Computed values

Calculations on VP4O12 (C2/c, No. 15) with r2SCAN+U yield a nearest neighbours (P–O) of 1.45 Å and a nearest neighbours (V–O) of 1.84 Å.

With DFT-r2SCAN, we obtain for Mn3Pd12Zn (P4/mmm) a nearest neighbours (Pd–Pd) of 2.74 Å, a nearest neighbours (Pd–Zn) of 2.74 Å and a nearest neighbours (Mn–Pd) of 2.75 Å.